## CrB-type calcium monosilicide, $\mathrm{Sb_{Si}}$, site fraction 1/16
PBEsol results
lattice parameter along the a axis: 4.498 Å
b: 10.72 Å
length of lattice vector c: 3.881 Å
average of the 2 shortest interatomic distances from the doping site: 2.703 Å
lattice volume change on a per-atom basis: 1.430 %

## Co$_{4}$Ru (No. 12)
PBEsol results
lattice parameter along the a axis: 8.258 Å
b: 2.515 Å
length of lattice vector c: 6.079 Å
calculated density: 10.24 g/cm³
nearest-neighbor distance averaged over all atoms: 2.438 Å
lattice parameter β (conventional cell): 120.1 °